| crystal | case | method | average distance between the defect Li and its 3 neighbouring N atoms in a supercell of 72 lattice sites sampled at a single k-point [Å] | average distance between the defect F and its 3 neighbouring Ga atoms in a supercell of 72 lattice sites sampled at a single k-point [Å] | net μ_spin [μ_B] |
|---|---|---|---|---|---|
| hexagonal GaN | (F_N–Li_Ga) defect complex, defect charge 0, Cs point symmetry | r2SCAN | 1.970 | 2.134 | 0 |